DFT results

At the BEEF-vdW on rev-vdW-DF2 geometries level, an ordered monolayer of the alcohol C8H18O (R-OH → RO* + ½ H2, R = octyl) on bare Cu(100) (4.51 molecules per nm², 2 per cell) (remark: not checked against measurements) shows a reaction energy per molecule (from the uncoated surface and the gas, negative if favourable) of -0.65 eV and a work function of the uncoated surface of 4.73 eV.
At the r2SCAN+rVV10 level, one H2O molecule in amorphous GeO2 (at one cell's lowest site, centred 2.4 Å from the nearest atom of the undisturbed glass, closest contact H to O 1.77 Å) (remark: not checked against measurements; a learned potential made the glass) shows a solution energy (from the free gas, negative if bound) of -0.95 eV and a zero-point correction to the solution energy of 0.12 eV.
At the DFT-HSE06 level, a platinum atom occupying a tin lattice site ($\mathrm{Pt_{Sn}}$) in rutile tin(IV) oxide (most favourable atomic arrangement for each defect charge) (remark: not checked against measurements) shows a relaxation volume (charge +1, Fermi level at the valence band top) of -5.0 Å³ and a relaxation volume (charge +1, Fermi level at the conduction band bottom) of 3.9 Å³.
At the r2SCAN+rVV10 level, tetragonal P42/nmc HfO$_2$ with Al and W substituting 12.5% and 6.25% of the cations, respectively (zero pressure, one Hf$_{26}$Al$_4$W$_2$O$_{64}$ SQS) (remark: this method missed its lab check; the tetragonal cell is distorted, and is tetragonal only on average) shows an energy relative to the polar Pca21 phase of -39.2 meV per formula unit.
According to r2SCAN on HSE06 geometries, a phosphorus–phosphorus defect pair ($\mathrm{P_{N}}$–$\mathrm{P_{N}}$) in gallium mononitride (charge +1, spin 1/2, about Cs symmetry, nucleus: Ga with 3 N at 1.92 Å and 1 P at 2.29 Å, 2.29 Å from the atom with the most spin, mean of 2 alike) (remark: this charge is never the stable one; the isotropic part lacks core polarization; in a test radical the isotropic part was over 25% off the all-electron value) has an isotropic ⁶⁹Ga hyperfine coupling a of 37.5 MHz and an axial ⁶⁹Ga hyperfine coupling b (A∥ = a + 2b) of 21.8 MHz.
According to rev-vdW-DF2, Al(CH2CHCH2)Cl adsorbed on Al-terminated Ni2Al3(10-11) (remark: this method missed its lab check) has a formation energy (against Al(s), CH4(g), HCl(g) and H2(g)) of 0.12 eV.
At the r2SCAN+rVV10 level, the band of the antisymmetric C-H stretch of CH2 bonded to two C (mixed with the antisymmetric C-H stretch of CH3 bonded to C; antisymmetric C-H stretch of CH2 bonded to C and Si; one mode per cell) at the reacting site after the step O-H* + Si(nPr)(OMe)3 → O-Si(nPr)(OMe)2* + MeOH on OH-terminated α-cristobalite SiO$_2$(101) with 4.9 single Si-OH groups per nm² (in-plane cell area of 1.6 nm²) (remark: such values missed their lab check in r2SCAN+rVV10; the product may have lower forms) shows a harmonic wavenumber of 3053 cm-1, an anharmonic wavenumber (Morse estimate) of 2925 cm-1 and a harmonic wavenumber with D in place of H of 2261 cm-1.
At the DFT-r2SCAN level, P-doped ZnTe (F-43m, 2.8×10²⁰ cm⁻³, 1.56% of Te sites substituted) (periodic doping, neutral charge state, lattice vectors held at pristine r2SCAN+rVV10 values, SOC off) (remark: not checked against measurements) shows a Fermi level below the valence band edge of 0.099 eV and a Fermi level below the conduction band edge of 1.939 eV.
At the r2SCAN+rVV10 level, the band of the symmetric Si-C stretch of CH3 bonded to Si (one mode per cell) at the reacting site before the step O-H* + O-SiMe2(NMe2)* → (O)2SiMe2* + HNMe2 (earlier: SiMe2(NMe2)2 binds at O-H and loses NMe2 as HNMe2) on amorphous InGaZnO4 with 6.9 OH per nm² (1.2 nm² cell) (remark: not checked against measurements; one small patch, and a learned potential made the glass) shows an infrared intensity (per cell, field normal to the surface) of 1.1 km/mol.
At the DFT-HSE06 level, Si on Hf's site next to interstitial H in HfZrO4 (Pc) (polar orthorhombic phase, Hf and Zr in alternate (001) planes, charge 0, spin 1/2, about C1 symmetry, nucleus: Zr with 7 O at 2.09 to 2.31 Å, 3.3 Å from the atom with the most spin) (remark: this charge is never the stable one; the isotropic part lacks core polarization) shows an axial ⁹¹Zr hyperfine coupling b (A∥ = a + 2b) of -0.78 MHz.
At the harmonic transition-state theory on r2SCAN+rVV10//rev-vdW-DF2 level, the reaction Ni(CH2CHCH2)(Cp)* → Ni(cyclo[CCHCHCHCH])(CH2CHCH2)* + H* on Ni/Si-terminated NiSi(111) precovered with 4.3 I per nm² (in-plane cell area 1.16 nm²) (remark: the same calculation in rev-vdW-DF2 missed its lab check on clean surfaces' barriers; the barrier may be too high, as the path starts above the reactants' lowest state; the layer rearranges into a higher form than its reference, and a lower one may exist; any barrier to entering the layer is left out; may be too fast, as any rise to the separated fragments isn't counted) shows a log10 of the reaction probability per collision from the gas (300 °C, if the layer doesn't block it) of -3.8.
According to PBEsol on HSE06 geometries, a germanium–yttrium defect pair ($\mathrm{Ge_{Al}}$–$\mathrm{Y_{Al}}$) in aluminium nitride (charge 0, spin 1/2, about C1 symmetry, nucleus: Al with 4 N at 1.87 to 1.89 Å, 3.17 Å from the atom with the most spin) (remark: this charge is never the stable one) has a quadrupole coupling eQVzz/h of ²⁷Al of 1.56 MHz and a net spin on the atom (in its Voronoi cell) of 0.016 electrons.
At the r2SCAN ΔSCF on r2SCAN+rVV10 geometries level, an O atom (in H2O, which has no bond to the surface; bonded to 2 H) of reacted H2O2 (split into H2O (with no bond to the surface) and O (on Si)) on Si(111):Cl with a single Cl on every topmost Si atom (surface coverage 0.87 nm⁻²) (remark: not checked against measurements; other products may be lower) shows a core-level O 1s binding-energy shift (relative to O bonded to H and O in gaseous H2O2) of -2.91 eV, an initial-state part of the O 1s shift (relative to O bonded to H and O in gaseous H2O2) of -1.86 eV and a final-state (screening) part of the O 1s shift (relative to O bonded to H and O in gaseous H2O2) of -1.05 eV.
According to DD-r2SCAN, a lithium–tin defect pair ($\mathrm{Li_{Ga}}$–$\mathrm{Sn_{Ga}}$) in monoclinic gallium sesquioxide (most favourable atomic arrangement for each defect charge) (remark: not checked against measurements) has a transition level above valence band (0/-1) of 1.98 eV, a pressure coefficient of the transition level's height above the valence band (0/-1) of -2 meV/GPa and a pressure coefficient of the transition level's depth below the conduction band (0/-1) of 47 meV/GPa.
According to DFT-HSE06, (V_As + O) near the interface of cation-terminated In$_{0.5}$Ga$_{0.5}$As(001) with overlying Al$_2$O$_3$ (depth 2.0 Å in In$_{0.5}$Ga$_{0.5}$As from interface 1, upper cation-terminated In$_{0.5}$Ga$_{0.5}$As(001)/Al$_2$O$_3$ interface) (remark: one site in one model; one charge is only metastable; includes a wider rearrangement of the stack; this method missed its lab check) has a transition level above valence band of In0.5Ga0.5As (+1/0) of 1.04 eV, a transition level above valence band of In0.5Ga0.5As (+1/-1) of 0.86 eV and a transition level above valence band of In0.5Ga0.5As (0/-1) of 0.68 eV.
At the r2SCAN + transition-state theory with a kT/h prefactor level, V_O near the SiO$_2$/4H-SiC(11$\bar{2}$0) interface (0.0 Å into the amorphous SiO2 from interface 1, total charge +1, reaction: Si-H-Si → Si-Si + H on a nearby anion) (remark: one path at one site in one model; not checked against measurements) shows a log10 of the zero-point-corrected forward rate per second (at 125 °C) of -8.1, a log10 of the zero-point-corrected forward rate per second (at 400 °C) of 0.7, a log10 of the zero-point-corrected reverse rate per second (at 125 °C) of -6.5 and a log10 of the zero-point-corrected reverse rate per second (at 400 °C) of 1.6.